Computed values

At the DD-PBE0 on HSE06 geometries level, the Hᵢ-Hᵢ complex in rutile TiO₂ (charge +1, spin 1/2, about C1 symmetry, nucleus: Ti with 6 O at 1.87 to 2.03 Å, 2.87 Å from the atom with the most spin) (remark: hardly checked against measurements for such a metal; this charge is never the stable one; the orbital term is left out, and may be large) shows a ⁴⁷Ti anisotropic hyperfine coupling b (A∥ = a + 2b) of -1.48 MHz.